First-principles data

crystal & system & functional & remark & zero-point energy correction to the pre-reaction adsorption energy [eV] \\
\hline
Si(100)-(2×1), with one I on each dimer atom & etch step (*Si)2(*SiI)SiI + I(g) → Si-I-Si, with the radical bridging the two atoms whose bond has parted (I• breaking the Si-Si back bond), 1.18 nm² cell & r2SCAN+rVV10 & includes the strain of a crowded layer; without the halogen atom's spin-orbit coupling & 0.01 \\